Q: What does HSE06 give for an indium dopant on a tin site in monoclinic Ca2Pt2Sn in C2/m (site fraction 1/6)?
A: The substitution energy is 0.3 eV.